ωB97M-V/C-PCM//B3LYP-D4 run on H2O2/F⁻-mediated oxidation of the Ge-Ge bond of Ge(GeH3)2(OH)-GeH3 (cluster model for Ge) in water, 1 mol dm⁻³ preassociated etchant, 3 further water molecules treated explicitly, oxidation in more than one elementary step (remark: this method missed its lab check) finished: Gibbs free energy of the reactant complex relative to the separated reactants at 25 °C = 17.8 kJ mol⁻¹, G_rel of the intermediate (adduct, 25 °C, separated reactants as reference) = 61.7 kJ mol⁻¹, ΔG‡ of TS2 for Ge–O formation with Ge–Ge cleavage, O–O cleavage and H transfer at 25 °C, measured from the separated reactants = 115.6 kJ mol⁻¹, relative Gibbs energy of the post-reaction complex (25 °C, separated reactants as zero) = -336.1 kJ mol⁻¹
r2SCAN-D4/SMD//B3LYP-D4 run on the aqueous cleavage of the Hf-O bond of Hf(OH)F2-OHf(OH)3 (a cluster model of HfO2) by water, 3 further explicit waters, in pure water, hydrolysis (remark: this method missed its lab check; includes the metal's uptake of water; the metal may hold too few waters; forms with a further bridge, which can be much lower, were left out) finished: Gibbs free energy of the reactant complex relative to the separated reactants at 25 °C = -123.1 kJ mol⁻¹, Gibbs free energy of activation for Hf–O bond cleavage at 25 °C relative to the separated reactants = -67.5 kJ mol⁻¹, relative Gibbs energy of the post-reaction complex (25 °C, separated reactants as zero) = -85.5 kJ mol⁻¹